Simulation summary

(100) surface of β-ZrF₄, top Zr atom (originally bonded to 6 F) carrying 4 H (the surface has 4 F fewer), surface unit cell of 1.54 nm² by r2SCAN+rVV10 -> Bader atomic charge of Zr 2.44 e, total Bader charge on the ligands -2.04 e, outward displacement of the Zr atom -0.43 Å, smallest bond length linking the zirconium atom to the surface 2.07 Å, number of bonds still linking the Zr atom to the surface 3